Computed values

GaAl2PAs2 (P3m1), pressurized to 1 GPa by PBEsol (remark: without LO-TO splitting) -> highest optical phonon frequency at Γ 427 cm⁻¹
Ti4Ni7Ge6 (Im-3m) by PW91 (remark: doubtful: it includes the strain energy of another functional's geometry) -> formation energy -0.49 eV per atom